{"compound": "PtNiGe2", "space_group": "P21/m", "system": "(010) surface, 7.2 Å film", "method": "GGA-PBEsol", "work function φ [eV]": 4.77}
{"compound": "BaAg₂As₂", "space_group": "I4/mmm, #139", "system": "(100)-oriented surface, 9.0 Å film", "method": "GGA-PBE", "work function φ [eV]": 3.08}